Calculated properties

[r2SCAN+rVV10] Nb_4/O-TiN(111) (full O layer on the next N sites) (remark: an idealized termination; this method missed its lab check; reactions weren't searched for, so a lower one may exist): energy of the configuration with broken surface bonds relative to the lowest-energy intact one = -1.72 eV
[r2SCAN+rVV10] Ru_n (n = 3) on an α-cristobalite SiO2(101) slab carrying 4.9 surface NH2 groups/nm² (remark: the surface is metastable, as it has a lower form; this method missed its lab check; reactions weren't searched for, so a lower one may exist): energy of the configuration with broken surface bonds relative to the lowest-energy intact one = -1.13 eV